compound & space group & functional & energy of formation [eV per atom] \\
\hline
Cd$_{6}$SrRa$_{2}$As$_{6}$ & No. 162 & GGA-PBEsol & -0.58 \\